Simulation summary

Calculations on splitting of Ru(C<sub>2</sub>H<sub>5</sub>)(CO)* into co-products Ru(C<sub>2</sub>H<sub>5</sub>)* and CO* on the (10-15) face of ruthenium with rev-vdW-DF2 (remark: this method puts whole depositions too far uphill) yield a reaction energy for separately adsorbed reactants and products of -0.27 eV.
Calculations on the reaction Mo(acac)* + O* → Mo(CH3C(O)CC(CH3)O)* + OH* on Mo(110) (acac: acetylacetonate) with RPBE//rev-vdW-DF2 (remark: this method puts whole depositions too far uphill) yield a reaction energy for separately adsorbed reactants and products of 0.70 eV.
Calculations on the reaction O-Hf(NEtMe)3* + O → O-HfO(NEtMe)2* + NEtMe (ligand's substitution by a radical; following O-H* + Hf(NEtMe)4 → O-Hf(NEtMe)3* + HNEtMe; the grafted Hf is bonded to one O and one OH of the surface) on α-cristobalite SiO<sub>2</sub>(101) with 4.9 single Si-OH groups per nm² (periodic surface cell, 1.63 nm²) with RPBE//r2SCAN+rVV10 (remark: not checked against measurements) yield an energy of the separated products relative to the separated reactants of -3.55 eV and a reaction energy ΔE, separated reactants → separated products, at the most favorable site found of -3.45 eV.
With RPBE//rev-vdW-DF2, we obtain for the reaction Rh(EtCp)(chd)* → Rh(EtCp)* + chd* on Rh(211) (chd: 1,3-cyclohexadiene) (remark: this method puts whole depositions too far uphill) a reaction energy for separately adsorbed reactants and products of -2.20 eV.
Calculations on the reaction GeH4 → GeH3* + H* (dissociative adsorption) on clean (111) surface of Ir (periodic surface cell, 1.02 nm²) with r2SCAN+rVV10 (remark: not checked against measurements; other bonds change too) yield an E(product) − E(separated reactants) of -2.66 eV.
With r2SCAN+rVV10, we obtain for the etch step *WF3 + *F → WF4(g) (the W is an adatom, and takes F from the terrace) on W(110) with 8.0×10¹⁴ F/cm² on its terrace (1.13 nm^2 surface supercell) (remark: not checked against measurements; a structure isn't fully relaxed) a ΔE<sub>rxn</sub> (to separated products) of 4.94 eV and a product desorption energy of 4.80 eV.
Calculations on *CH<sub>3</sub>CHC(O)CHCHCHCH → *CH<sub>2</sub>CHC(O)CHCHCHCH + *H over Ni(111) with r2SCAN+rVV10//rev-vdW-DF2 (remark: not checked against measurements; close to its periodic image, so may depend on the cell's size) yield a reaction energy for separately adsorbed reactants and products of -0.25 eV.
With rev-vdW-DF2//r2SCAN+rVV10, we obtain for the reaction Hf(NMe2)4 → HfC8H24N4(H)* (in which the surface's O-H bond parts, with what it took from the surface in brackets; Hf(NMe2)4 = tetrakis(dimethylamido)hafnium) at a full inhibitor layer of hexamethyldisilazane (bound by SiMe3(NHSiMe3) + H* → SiC3H9* + SiC3H11N; 2.5 per nm²), less one molecule per cell, on amorphous HfO<sub>2</sub> with 6.7 OH/nm² (simulation cell cross-section 1.19 nm²) (remark: not checked against measurements; a product has no bond to the surface, and might desorb; one patch of a glass that a learned potential made) a reaction energy to the adsorbed products, relative to the separated reactants of -0.83 eV.
Calculations on the reaction MoCl5 → MoCl4* + Cl* at a full inhibitor layer of butanethiol (bound by BuSH + OH* → C4H9S* + H2O; 3.0 per nm²), less one molecule per cell, on hydroxylated monoclinic ZrO<sub>2</sub> (-111) surface with a bridging OH density of 4.5 nm⁻² (simulation cell cross-section 1.33 nm²) with HSE06-D3(BJ)//r2SCAN+rVV10 (remark: not checked against measurements) yield a reaction energy to the adsorbed products, relative to the separated reactants of -2.55 eV.